Calculated properties

compound; case; functional; remark; ¹⁷O QCC (C_Q) [MHz]
amorphous InGaZnO4 of low density (5.53 g/cm³); "O atom (bonded to 2 In, 1 Ga and 1 Zn; 2.43 Å from the defect) at interstitial H (charge -1; as H on metal; nearest metals Zn at 1.8 Å, In at 1.9 Å, Zn at 2.5 Å, Ga at 2.8 Å and In at 3.1 Å)"; LAK on r²SCAN geometries; "such values missed their lab check; a learned potential made the glass; usually not the lowest form at this charge"; 2.79